Computed values

Within AMSET (on r2SCAN's bands), orthorhombic Cd$_{3}$TeSe$_{2}$ (space group Fdd2, No. 43) is found to have a μ$_{n}$ (photodiode) of 586.4 cm²/Vs and a hole mobility in the photodiode of 30.4 cm²/Vs. alpha-Na$_{2}$PtO$_{3}$ was studied in AMSET (on r2SCAN's bands), where its μ$_{n}$ (photodiode) equals 6.7 cm²/Vs and its hole mobility in the photodiode equals 3.9 cm²/Vs.